Calculated properties

an NbOI2-type monolayer of NbOFCl (Cl and F on alternate bridges, with the metals paired across Cl), in a form with no polar shift, on the polar form's lattice; r²SCAN+rVV10 (remark: not checked against measurements); E_rel (reference: polar structure) 23.96 meV per 8-atom cell
NbOI2-structured monolayer TiOCl2, antipolar ordering by rows (alternate rows reversed), polar-phase lattice; DFT (PBEsol) (remark: not checked against measurements); E_rel (reference: polar structure) 0.8 meV per 8-atom cell